First-principles data

Crystal & Symmetry & Functional & DOS at E_F with SOC [per eV per atom] \\
\hline
Pt₉Ni₂Mo & P4/mmm, No. 123 & r2SCAN & 1.01 \\